Calculated properties

With PET-OMat-S (machine-learned potential), we obtain for Ti5Co4Al (space group P4/mmm) a bulk elastic modulus of 142 GPa.
With r2SCAN, we obtain for ordered Hf0.5Zr0.5Pd6In (space group I4/mmm) a bulk elastic modulus of 172 GPa.
Calculations on NbRh4Al (space group F-43m) (keeping the NbCo4Al lattice) with PBEsol yield a bulk elastic modulus of 636 GPa.
Calculations on NiCd8 (space group I4/mmm) with MACE-MPA-0 (machine-learned potential) yield a bulk elastic modulus of 54 GPa.